Calculated properties

MACE-MPA-0 (machine-learned potential) run on Co2Rh4Ni5 [P-1] finished: atomic volume = 12.4 Å³ per atom
OFR2 run on Sc7Si2Te2 [Imm2], point defect Br_Te (7-fold site), on 1 of 6 sublattice sites finished: mean density of states in a window of roughly ±0.4 eV centred on E_F = 0.959 states/eV per atom